Simulation summary

[transition-state theory on optB88-vdW//r2SCAN+rVV10 (no better than guessing on published processes)] amorphous WO3 with 4.1 OH per nm² (a model of tungsten's native oxide) versus amorphous Si3N4 with 4.3 NH2 and 4.3 NH per nm², initial uptake of MoF6 with no inhibitor, precursor at 10 Pa (remark: r2SCAN+rVV10 missed its lab check on sticking probabilities; first steps on ideal surfaces, not a film's selectivity; one patch of a glass that a learned potential made; the limits are for a further step that takes 1 s or no time; the slab has a lower form; this approach missed its lab check on selectivity; uptake on oxidised W may be too high): lower bound of log10 of the oxidized-W-to-Si3N4 uptake-rate ratio at 250 °C = -7.6, lower bound of log10 of the oxidized-W-to-Si3N4 uptake-rate ratio at 400 °C = -5.7, lower bound of log10 of the oxidized-W-to-Si3N4 uptake-rate ratio at 550 °C = -5.5, upper limit of log10 of the uptake rate on oxidised W over that on Si3N4 at 250 °C = 0.5, upper limit of log10 of the uptake rate on oxidised W over that on Si3N4 at 400 °C = 1.8, upper limit of log10 of the uptake rate on oxidised W over that on Si3N4 at 550 °C = 2.1